Calculated properties

crystal	case	functional	remark	+1/0 trap level above the In0.5Ga0.5As valence band edge [eV]
As at the Ga site near the cation-terminated In0.5Ga0.5As(001) interface with Al2O3 on top	depth 3.1 Å into In0.5Ga0.5As from interface 1 (top cation-terminated In0.5Ga0.5As(001)/Al2O3 interface), bonded to 4 As	HISS	one site in one model; the defect moves or rebonds away from this site; the same calculation in HSE06 missed its lab check	0.54